1. ThPd2Si2 in I4/mmm: DFT-r2SCAN net magnetic moment μ 0.0 μ_B/atom
2. Re1 Ta3 in Immm, orthorhombic: DFT-PBEsol compression modulus 250 GPa
3. Al2 B1 In1 O6(010) surface in Pnma, orthorhombic: DFT-r2SCAN E_surf 1.3 J m⁻²
4. PrPt in Pnma, (210) surface: DFT-r2SCAN work function φ 3.1 eV
5. Nb1 Sc1 Si1 in I4/mmm, tetragonal: DFT-r2SCAN calculated density 4.97 g/cm3, atomisation energy per atom 5.71 eV per atom, DOS at the Fermi level 0.765 per eV per atom
6. Pd1 S1 Si1 in Pca21, orthorhombic: DFT-HSE06 calculated band-gap energy 0.9 eV
7. orthorhombic PbHfO3 in Pbam, orthorhombic: DFT-r2SCAN calculated density 10.24 g/cm3, atomisation energy per atom 6.31 eV per atom
8. Co2 Lu1 Si2 Zr1 in P21/m, monoclinic: DFT-r2SCAN elastic shear modulus 90 GPa, elastic modulus (E) 223 GPa